Computed values

initially bare amorphous HfO2, then modified (added HCl: 2.5 per nm²), recoil ejection of Hf from the surface, kick along the outward normal to the Hf atom, which has 5 Hf-O and 2 Hf-Cl bonds to the surface and lies 1.56 Å below the highest atom, 1.19 nm² cell at 0 K
functional: r²SCAN
remark: not checked against measurements; a learned potential made the glass
unrelaxed removal energy of neutral Hf (all atoms fixed): 23.51 eV

initially bare Si(100), with buckled dimers (p(2×2)), then modified (added HF: 1.7 per nm²), recoil ejection of SiF from the surface, kick along the outward normal to the group SiF as a whole, which has 3 Si-Si bonds to the surface and whose Si lies 1.50 Å below the highest atom, 1.18 nm² cell at 0 K
functional: HSE06 on r2SCAN geometries
remark: the same calculation in r2SCAN missed its lab check on differences between elements' cohesive energies
rigid separation energy of neutral SiF from the surface (no atoms relaxed): 6.35 eV